Task: estimate the PBEsol result for the band of the Si-H stretch of SiH bonded to three Si (one mode per cell) at the reacting site after the step SiH3CH3(g) → SiH2CH3* + H* (at neighbouring atoms of two dimers in one row (bare Si and bare Ge)) on clean, 2×1-reconstructed (001) face of silicon (2.4 nm² surface cell) (remark: the product may have lower forms).
Answer: mean length of the stretching bonds 1.509 Å

Q: What does r2SCAN+rVV10 give for the band of the Si-H stretch of SiH2 bonded to two O (2 modes per cell) at the reacting site after the step O-SiH3* + H2O → O-SiH2(OH)* + H2 (earlier: SiH3(NiPr2) binds at O-H and loses NiPr2 as HNiPr2) on α-cristobalite SiO₂(101) surface with 4.9 single silanol groups per nm² (1.6 nm² surface cell) (remark: the product may have lower forms)?
A: The mean length of the stretching bonds is 1.475 Å and the Cartesian force constant between the bond's two atoms (along the bond) is 17.2 eV/Å².